Calculated properties

| Crystal | Case | Method | Remark | Result |
|---|---|---|---|---|
| reaction Rh(hfac)(CO)2* → Rh(CO)2* + hfac* on Rh(111) precovered with 23.5 B per nm² | 1.57 nm² cell, hfac: hexafluoroacetylacetonate | rev-vdW-DF2 | this method missed its lab check on clean surfaces' barriers; the layer has a lower arrangement that the search missed; the saddle has no imaginary mode on a rigid slab; the surface itself rearranges; the search may have missed a lower arrangement of the layer; DFT didn't follow the whole path; an earlier saddle may be higher | transition-state energy referenced to the vapor-phase reactant -3.06 eV; change in transition-state energy from the clean surface, with both energies relative to the gas -0.55 eV |
| RuF5* → RuF4* + F* on Ru(0001) precovered with 4.9 C2H5/nm² | 1.02 nm² cell | RPBE//rev-vdW-DF2 | the layer has a lower arrangement that the search missed; the search may have missed a lower arrangement of the layer; any barrier to entering the layer is left out; further bonds break past the saddle | transition-state energy referenced to the vapor-phase reactant -1.92 eV |